First-principles data

- O3-NaRhO2 in R-3m, +3% biaxial strain in the (11-20) plane, other dimensions held: PET-OMat-S (machine-learned potential) elastic strain energy 15.43 meV per atom, average in-plane stress (σ_xx + σ_yy)/2 (tensile > 0) 6.928 GPa
- C in Fd-3m, (001) biaxial strain, ε = +1%: PBE elastic strain energy 3.922 meV per atom, average in-plane stress (σ_xx + σ_yy)/2 (tensile > 0) 11.04 GPa
- cubic Na2S, (001) biaxial strain, ε = -1%: rVV10 elastic strain energy 1.191 meV per atom, average in-plane stress (σ_xx + σ_yy)/2 (tensile > 0) -0.633 GPa
- AlB2-type MgB2 in P6/mmm, +1.6% uniaxial strain along [0001]: CHGNet 0.3.0 (machine-learned potential) elastic strain energy 2.017 meV per atom, axial stress under uniaxial loading (tensile positive) 4.013 GPa
- B2NP in I-42d, +1.5% biaxial strain in the (110) plane, other dimensions held: GFN1-xTB (tight binding) elastic strain energy 7.417 meV per atom, average in-plane stress (σ_xx + σ_yy)/2 (tensile > 0) 8.829 GPa
- alpha-Hf, +2.25% shear, axes [1-100] and [11-20]: PET-OMat-S (machine-learned potential) elastic strain energy 2.117 meV per atom, tangential stress 1.349 GPa
- wurtzite ZnS in P6_3mc, (0001) biaxial strain, ε = +3%: PET-OMat-S (machine-learned potential) elastic strain energy 15.64 meV per atom, average in-plane stress (σ_xx + σ_yy)/2 (tensile > 0) 3.870 GPa
- InBPSb in R3m, (0001)-plane biaxial strain: +3%, cell clamped out of plane: PBEsol elastic strain energy 19.68 meV per atom, average in-plane stress (σ_xx + σ_yy)/2 (tensile > 0) 4.745 GPa
- cubic BP, (001) biaxial strain, ε = -2.4%: PET-OMat-S (machine-learned potential) elastic strain energy 16.11 meV per atom, average in-plane stress (σ_xx + σ_yy)/2 (tensile > 0) -9.451 GPa
- B1 PbSe, (111) biaxial strain, ε = -0.5%: PBEsol elastic strain energy 0.373 meV per atom, average in-plane stress (σ_xx + σ_yy)/2 (tensile > 0) -0.347 GPa
- TiSi2C3 in P3m1, (0001) biaxial strain, ε = +0.75%: PET-OMat-S (machine-learned potential) elastic strain energy 1.707 meV per atom, average in-plane stress (σ_xx + σ_yy)/2 (tensile > 0) 3.141 GPa
- hexagonal ZnTe in P6_3mc, (0001)-plane biaxial strain: -3.6%, cell clamped out of plane: AM05 elastic strain energy 29.39 meV per atom
- B2 ScRu in Pm-3m, (001) biaxial strain, ε = -0.5%: PET-MAD-S 1.6 (machine-learned potential) elastic strain energy 0.539 meV per atom, average in-plane stress (σ_xx + σ_yy)/2 (tensile > 0) -1.188 GPa
- zinc-blende CdSe in F-43m, +1% biaxial strain in the (001) plane, other dimensions held: bond-order (force field) elastic strain energy 2.010 meV per atom, average in-plane stress (σ_xx + σ_yy)/2 (tensile > 0) 1.097 GPa
- rock-salt TiC in Fm-3m, (001) biaxial strain, ε = +2.4%: GFN1-xTB (tight binding) elastic strain energy 16.55 meV per atom, average in-plane stress (σ_xx + σ_yy)/2 (tensile > 0) 10.55 GPa
- scandium aluminum nitride (ScAlN2) in P-4m2, (001)-plane biaxial strain: -2.4%, cell clamped out of plane: PBE elastic strain energy 17.08 meV per atom, average in-plane stress (σ_xx + σ_yy)/2 (tensile > 0) -9.131 GPa
- CaC2-I, uniaxially strained by +3% along [110], zero transverse strain: PBEsol+D3 elastic strain energy 4.386 meV per atom, axial stress under uniaxial loading (tensile positive) 2.881 GPa
- zinc-blende AlP in F-43m, uniaxially strained by +2.4% along [001], zero transverse strain: GFN1-xTB (tight binding) elastic strain energy 3.835 meV per atom, axial stress under uniaxial loading (tensile positive) 2.353 GPa
- B2NAs in P-4m2, (100) biaxial strain, ε = -1%: GFN1-xTB (tight binding) elastic strain energy 3.292 meV per atom, average in-plane stress (σ_xx + σ_yy)/2 (tensile > 0) -5.602 GPa
- face-centered cubic Pt, +1.2% shear, axes [110] and [001]: GFN1-xTB (tight binding) elastic strain energy -0.265 meV per atom, tangential stress -0.293 GPa
- ZB InP, uniaxially strained by -0.75% along [001]: PET-OMat-S (machine-learned potential) elastic strain energy 0.202 meV per atom, axial stress under uniaxial loading (tensile positive) -0.357 GPa
- hcp Ag, uniaxially strained by +2% along [1-100]: EAM (force field) elastic strain energy 2.094 meV per atom, axial stress under uniaxial loading (tensile positive) 1.949 GPa
- zinc-blende BeSe in F-43m, -2.4% uniaxial strain along [110]: MACE-MPA-0 (machine-learned potential) elastic strain energy 4.165 meV per atom, axial stress under uniaxial loading (tensile positive) -3.167 GPa
- BaAlGeH in P3m1, uniaxially strained by -0.8% along [0001]: SevenNet-0 (machine-learned potential) elastic strain energy 0.148 meV per atom, axial stress under uniaxial loading (tensile positive) -0.271 GPa